Within HSE06, interstitial O near the monoclinic ZrO2(001)/amorphous SiO2 interface (2.4 Å into the monoclinic ZrO2 from interface 1, bonded to 1 O at charge +2, bonded to 1 Si + 1 Zr at charge -2) (remark: one site in one model; includes a wider rearrangement of the stack; the defect moves or rebonds away from this site; not converged with the cell's size; its depth differs with its charge; this method missed its lab check; includes rebonding) is found to have a configuration-coordinate difference ΔQ between the +2 and 0 charge states of 25.8 amu^½ Å.
Within DD-r2SCAN, Mo incorporated on the Zn sublattice (Mo_Zn) in wurtzite zinc oxide [P63mc] (net spin 1 μB at charge +3 and 2 μB at charge +2) is found to have a configuration-coordinate difference ΔQ between the q = +3 and q = +2 equilibrium geometries of 2.67 amu^½ Å and a maximum atomic displacement between charge states +3 and +2 of 0.20 Å.
Within HSE06, C incorporated on the O sublattice adjacent to an O monovacancy (C_O–V_O) in θ-alumina (in the lowest form on its migration path) (remark: a rival form or path lies close; not checked against measurements) is found to have a minimum eigenvalue of the elastic dipole tensor P(q = -2), electron chemical potential at the VBM (positive for a defect that expands the host) of 7.0 eV, a P_2 (principal elastic dipole components ordered P_1 ≤ P_2 ≤ P_3, positive = expansive), q = -2, E_F = E_VBM of 9.4 eV and a P_1 in the -2 charge state for E_F = E_v (elastic dipole principal values ordered P_1 ≥ P_2 ≥ P_3, positive for dilatation of the crystal) of 15.8 eV.
a ferroelectric o-phase (Pca21) ZrO2 (111) layer between two grounded Ru (0001) contacts (6 cation planes thick, hcp Ru strained to fit the film, abrupt single-domain model, polarization counted from cubic fluorite, with 1/2 H added for each outermost cation at its top interface, polarized toward the top interface, at the interface that the polarization points toward) was studied in r2SCAN+rVV10 (remark: not checked against measurements), where its 2D density of H(film)···Ru(electrode) close contacts equals 4.4 per nm², its minimum H(film)–Ru(electrode) interatomic distance d_min equals 1.66 Å, its average H(film)–Ru(electrode) bond length equals 1.66 Å, its 2D density of O(film)···Ru(electrode) close contacts equals 6.6 per nm², its minimum O(film)–Ru(electrode) interatomic distance d_min equals 2.05 Å and its average O(film)–Ru(electrode) bond length equals 2.12 Å.
The reaction Ni(CO)2* + CO(g) → Ni(CO)3* at the added Ni atom (originally bonded to 3 Ni) on Ni(111) with an adatom (1.30 nm² cell) was studied in RPBE//r2SCAN+rVV10 (remark: not checked against measurements; a ligand lies nearer to the terrace than to the adatom; a state may be metastable), where its energy change on ligand uptake equals -0.97 eV.
dissociation of adsorbed cyclo[C(CH3)(SiI3)CHCHCHCH] into adsorbed MeCp and adsorbed SiI3 on Si-terminated HfSi(210), with axes b < c < a was studied in harmonic transition-state theory on optB88-vdW//rev-vdW-DF2 (remark: the same calculation in rev-vdW-DF2 missed its lab check on barriers; it probably has a faster way to split; further bonds break past the saddle), where its common logarithm of the reaction probability per molecule striking the surface from the gas at 300 °C equals 0.0.
Within ωB97M-V/C-PCM//B3LYP-D4, the breaking of the Si-O bond in a cluster model of SiO2, SiF3-OSi(OH)3, on reaction with H3PO4 in the aqueous phase (1 further explicit water, etchant at 1 mol/L, associative path) (remark: this method missed its lab check) is found to have a ΔG‡ at 25 °C (maximum rise in G from the reactants or any prior minimum) of 47.3 kJ/mol and a log10(k_Eyring/s⁻¹) per bond at 25 °C with 1 mol/L etchant of 4.5.
An O atom (bonded to 4 In; 3.37 Å from the defect) at an O vacancy (charge 0; the missing O was bonded to 4 In; nearest metals In at 1.4 Å, In at 2.1 Å, In at 2.2 Å, In at 2.5 Å and In at 3.8 Å) in amorphous InGaZnO_x (In/Ga/Zn molar ratio 10/1/1) was studied in r2SCAN (remark: such values missed their lab check; a learned potential made the glass; it may ionize in a larger cell), where its ¹⁷O C_Q equals 2.18 MHz and its EFG tensor asymmetry equals 0.82.
Within HSE06 on r2SCAN geometries, a Zn atom (bonded to 3 O and 1 H; to 4 O without the defect; 1.72 Å from the defect) at an O vacancy holding one H (charge +1; as H on metal; the missing O was bonded to 1 In and 3 Zn; nearest metals Zn at 2.0 Å, Zn at 2.2 Å, In at 2.6 Å, Zn at 2.7 Å and Zn at 3.2 Å) in amorphous In-Zn oxide (In:Zn = 1:5) (remark: such values missed their lab check; a learned potential made the glass) is found to have a ⁶⁷Zn C_Q of 16.7 MHz.
Ca incorporated on the Si sublattice (Ca_Si) in silicon carbodiimide nitride (Si2CN4) [Aea2] was studied in DD-RSH-CAM, where its nearest-neighbour distance d_NN of Ca (neighbour: N), charge +4 equals 2.43 Å, its Ca off-site displacement, q = +4 equals 3.56 Å, its nearest-neighbour distance d_NN of Ca (neighbour: N), charge +1 equals 2.31 Å, its Ca off-site displacement, q = +1 equals 1.13 Å, its nearest-neighbour distance d_NN of Ca (neighbour: N), charge 0 equals 2.24 Å and its Ca off-site displacement, q = 0 equals 1.11 Å.
An O atom (bonded to 1 In and 2 Ga; 2.64 Å from the defect) at an O vacancy holding one H (charge +1; as H on metal; the missing O was bonded to 1 In and 2 Ga; nearest metals Ga at 1.7 Å, In at 2.1 Å, Ga at 2.3 Å, Ga at 3.2 Å and Ga at 3.4 Å) in amorphous indium gallium oxide with an atomic In:Ga ratio of 1:5 was studied in r2SCAN (remark: such values missed their lab check; a learned potential made the glass), where its ¹⁷O C_Q equals 6.16 MHz and its EFG tensor asymmetry equals 0.22.
Within r2SCAN+rVV10, a 3-layer stack of α-In2Se3-type In2S3 (fourfold side down) in AbBcA BcCaB CaAbC stacking (sites lettered from the bottom, anions in capitals) (remark: not checked against measurements) is found to have a size of the electrostatic potential jump across an isolated α-In2Se3-type In2S3 layer strained to this lattice of 1.64 V.
Within PBE0-D3(BJ)/SMD//B3LYP-D4, Ge–Ge bond oxidation in Ge(GeH3)2(OH)-GeH3 (a germanium cluster model) by H2O2 in aqueous solution (3 further explicit waters, etchant at 1 mol/L, an alternative to the lowest path found, multistep oxidation) (remark: this method missed its lab check; ωB97M-V's barriers for Ge and SiGe are far above those from measured etch rates) is found to have a ΔG‡ at 25 °C (maximum rise in G from the reactants or any prior minimum) of 153.2 kJ/mol.
Within RPBE//rev-vdW-DF2, AlI3 adsorbed on Al/Cu-terminated η2-CuAl(001) (axes b < c < a) (remark: the same calculation in rev-vdW-DF2 missed its lab check) is found to have an adsorption energy E_ads (negative = bound) of -1.45 eV and a reaction energy of formation from solid aluminum, gaseous HI and gaseous H2 of -4.13 eV.
The reaction Sn-O-H* + SiH(NMe2)3 → Sn-O-SiH(NMe2)2* + HNMe2 (next cycle's ligand exchange; following O-H* + SnCl4 → O-SnCl3* + HCl and then O-SnCl3* + H2O → O-SnCl2(OH)* + HCl and then O-SnCl2(OH)* + H2O → O-SnCl(OH)2* + HCl and then O-SnCl(OH)2* + H2O → O-Sn(OH)3* + HCl; the grafted Sn is bonded to one O and one OH of the surface) on hydroxylated α-cristobalite SiO2(101) (single silanols, 4.9 OH/nm²) (1.63 nm² cell) was studied in HSE06-D3(BJ)//r2SCAN+rVV10 with a ωB97M-V cluster correction (remark: not checked against measurements; the starting surface has a lower form), where its reaction energy with reactants and products at infinite separation equals -1.35 eV, its relative energy of the adsorbed product state before desorption (separated reactants = 0) equals -2.07 eV and its desorption energy of the gaseous byproduct equals 0.73 eV.
Within PBEsol, the band of the C-H stretch of CH bonded to two C, Ir and Pt (mixed with the symmetric C-H stretch of CH3 bonded to Pt; one mode per cell) at the reacting site after the step Pt(MeCp)Me3 → C9H15Pt* + H* (Pt(MeCp)Me3 dissociates at a C-H bond of the ring's methyl) on O/Ir(111) at θ = 1/4 ML, fcc hollow sites, (2×2) (1.0 nm² cell) (remark: not checked against measurements; the product may have lower forms) is found to have an IR intensity per cell with the field normal to the surface of 1.7 km/mol.
Within PBEsol on r2SCAN geometries, Ta on Ru's site in amorphous Ru72B28 (mean over sites) (remark: not checked against measurements; a learned potential made the glass; only 2 sites gave a value; sites were chosen for an easy hop of the host's atom) is found to have a migration barrier into a neighboring Ru vacancy of 0.71 eV.
the reaction HI* → H* + I* on Rh(111) precovered with 1.9 (MeCp) per nm² (1.57 nm² cell) was studied in harmonic transition-state theory on r2SCAN+rVV10//rev-vdW-DF2 (remark: the same calculation in rev-vdW-DF2 missed its lab check on clean surfaces' barriers; a bond is so stretched that an adsorbate may be little more than its pieces; includes a transfer of charge that depends on the cell, and is probably overstated; the saddle is mainly another motion than the bond's breaking; the slab's lower magnetic state isn't used), where its log10 of the rate constant of the forward reaction in s⁻¹ at 200 °C equals 11.7, its log10 of the rate constant of the forward reaction in s⁻¹ at 300 °C equals 11.9 and its log10 of the rate constant of the forward reaction in s⁻¹ at 400 °C equals 12.0.
hexagonal 2H-MoTe2 (P63/mmc) with Mo sites 2% occupied by Re (2.6×10²⁰ dopants/cm³) (bulk layered crystal, periodic array of neutral dopants, at the undoped r2SCAN+rVV10 lattice, site symmetry mm2, no spin-orbit coupling) was studied in LAK on r2SCAN+rVV10 geometries (remark: not checked against measurements; another form is close in energy, and other methods may prefer it), where its dopant scattering strength for electrons 0.00 eV from the band edge at scattering vector 0.71 Å⁻¹, as rms matrix element times cell volume equals 27 eV Å³.
Within r2SCAN, V_O + 2 F near the m-HfO2(001)/a-SiO2 interface (6.2 Å into the amorphous SiO2 from interface 1) (remark: one site in one model; not checked against measurements) is found to have a passivation reaction energy (negative if exothermic) exchanging atoms with F2 molecules (Fermi level at mid-gap of monoclinic HfO2) of -9.03 eV and a passivation reaction energy (negative if exothermic) from 2 HF, releasing H2 (Fermi level at mid-gap of monoclinic HfO2) of -3.40 eV.
Within DD-PBE0 on HSE06 geometries, Au on Sn's site in rutile SnO2 [P42/mnm] (charge -1, spin 1, about D2h symmetry, nucleus: O with 2 Sn at 2.02 Å and 1 Au at 2.13 Å, 2.13 Å from the atom with the most spin, mean of 2 alike) (remark: the ground state is unsure) is found to have a Fermi contact hyperfine coupling a_iso of ¹⁷O of -59.8 MHz, an anisotropic ¹⁷O hyperfine coupling constant b (A∥ = a + 2b) of -10.5 MHz, a ¹⁷O quadrupole coupling constant of 7.59 MHz and a N↑ − N↓ in the atom's Voronoi cell of 0.127 electrons.
a ferroelectric o-phase (Pca21) Hf0.5Zr0.5O2 (001) layer between two grounded W (110) contacts (8 cation planes thick, ordered alloy, bcc W strained to fit the film, abrupt single-domain model, polarization counted from cubic fluorite, with Mo in place of all the outermost cations and 1 O added for each outermost cation at its top interface, polarized toward the top interface) was studied in TASK on r2SCAN+rVV10 geometries (remark: the same calculation in HSE06 missed its lab check), where its Schottky barrier for electrons Φ_Bn (P away from the contact) equals 1.91 eV, its electron Schottky barrier height with polarization pointing toward the interface equals 2.66 eV, its hole Schottky barrier height with polarization pointing away from the interface equals 3.45 eV and its depth of the valence-band maximum below the electrode Fermi level (P toward the interface) equals 2.70 eV.
interstitial N2 in a-InGaZnO with In:Ga:Zn = 2:1:1 (mean over sites beside voids) was studied in r2SCAN + transition-state theory (remark: a learned potential made the glass; not checked against measurements; a lower hop is often missed; one hop doesn't show how mobile it is), where its decimal logarithm of the lowest-barrier N2 hopping rate per second at 100 °C, charge 0 equals -13.2, its decimal logarithm of the lowest-barrier N2 hopping rate per second at 250 °C, charge 0 equals -6.0 and its decimal logarithm of the lowest-barrier N2 hopping rate per second at 400 °C, charge 0 equals -2.0.
Within r2SCAN+rVV10 with HSE06 band edges, Be incorporated on the Zn sublattice (Be_Zn) in zinc-blende ZnTe is found to have a stable dopant charge state q (the only one) of 0.00 e.
Be incorporated on the Ga sublattice adjacent to a H interstitial defect (Be_Ga–H_i) in beta-gallium oxide [C2/m] (charge +1, spin 1/2, on the Ga site with 4 O at a mean 1.84 Å, about C1 symmetry, nucleus: O with 1 Be at 1.73 Å and 2 Ga at 1.93 to 2.11 Å, with the most spin) was studied in r2SCAN on HSE06 geometries (remark: in a test radical the isotropic part was over 25% off the all-electron value), where its Fermi contact hyperfine coupling a_iso of ¹⁷O equals -97.6 MHz and its anisotropic ¹⁷O hyperfine coupling constant b (A∥ = a + 2b) equals -101 MHz.
An O atom (bonded to 3 Ga; to 2 Ga and 1 Zn without the defect; 3.98 Å from the defect) at an O vacancy (charge +2; the missing O was bonded to 2 Ga and 1 Zn; nearest metals Zn at 1.6 Å, Ga at 2.2 Å, Ga at 2.6 Å, Zn at 3.2 Å and Ga at 3.3 Å) in amorphous gallium zinc oxide with an atomic Ga:Zn ratio of 1:1 was studied in r2SCAN (remark: not checked against measurements; a learned potential made the glass; includes a lasting rearrangement of the glass; without the cell's charged background, about 0.2 eV higher per unit of positive charge; with the core hole its sign may differ), where its ΔE_B(O 1s, initial state) with respect to the pristine-film O average equals 0.65 eV and its initial-state ΔBE(O 1s) vs. the same atom without the defect equals 0.58 eV.
gaseous TaCl3(OH) (name: trichloro(hydroxo)tantalum) was studied in G0W0@ωB97X-D3(BJ)//ωB97X-D3(BJ) (remark: not checked against measurements), where its binding energy of occupied level 7, counted from the highest, with levels of like energy grouped equals 12.8 eV, its binding energy of occupied level 8, counted from the highest, with levels of like energy grouped equals 13.2 eV, its binding energy of occupied level 9, counted from the highest, with levels of like energy grouped equals 13.4 eV, its binding energy of occupied level 10, counted from the highest, with levels of like energy grouped equals 13.8 eV, its binding energy of occupied level 11, counted from the highest, with levels of like energy grouped equals 14.0 eV and its binding energy of occupied level 12, counted from the highest, with levels of like energy grouped equals 14.0 eV.
wurtzite AlN with 16.7% Zn and 16.7% Hf on the cation sublattice ((0001) film at 0% biaxial strain, one quasi-random Al32Zn8Hf8N48 cell, lowest unconstrained path found for polarization reversal in 48 formula units) was studied in HSE06 on r2SCAN+rVV10 geometries (remark: not checked against measurements), where its transition-state energy for polarization switching, relative to the initial polar state equals 70.1 meV per formula unit.
An Al atom (bonded to 4 O at 1.76 to 1.84 Å; 3.2 Å from the defect's centre; 4.8 Å into the amorphous Al2O3 from the interface at the Ga face (0001) of GaN) at interstitial H (charge +1; 2.6 Å into the amorphous Al2O3 from the interface at the Ga face (0001) of GaN) in a stack of Al2O3 on GaN(0001) was studied in HSE06 ΔSCF (remark: atoms' shifts narrowly missed their lab check; one small model of the interface; the glass has partly ordered; the frozen core made Al's shifts 12% off in test molecules), where its Al 2p BE shift (reference: mean peak position inside the amorphous Al2O3, defect absent) equals 0.71 eV.
Sb incorporated on the Al sublattice (Sb_Al) in rhombohedral lanthanum aluminate [R-3c] (net spin 0 μB at charge +2 and 1 μB at charge +1) was studied in HISS (remark: one charge is never the lowest (negative U); such values missed their lab check), where its vertical photoionisation energy for electron release from charge state +1 equals 2.15 eV and its E_em for hole capture at q = +1 (vertical, if radiative) equals 4.01 eV.
migration of the complex of substitutional P and a vacancy on Al sites along the Σ3 (112) symmetric tilt grain boundary about [1-10] in CsCl-structured RhAl was studied in PBEsol (remark: not checked against measurements), where its activation energy for migration along [1-10] equals 2.07 eV, its activation energy for migration along [11-1] equals 2.33 eV, its lowest activation energy for migration along the boundary minus that in the bulk equals -0.28 eV and its migration barrier in the easiest direction minus the bulk's, plus the segregation energy equals -0.52 eV.
Within harmonic transition-state theory on optB88-vdW//rev-vdW-DF2, the reaction CH2OH* → CH2* + OH* on Al/Cu-terminated θ-CuAl2(101) (remark: the same calculation in rev-vdW-DF2 missed its lab check on barriers) is found to have a log10 of the rate constant of the forward reaction in s⁻¹ at 200 °C of 7.6, a log10 of the rate constant of the forward reaction in s⁻¹ at 300 °C of 8.7, a log10 of the rate constant of the forward reaction in s⁻¹ at 400 °C of 9.5 and a log10 of the reverse reaction rate per site in s⁻¹ at unit coverages and 300 °C of -2.1.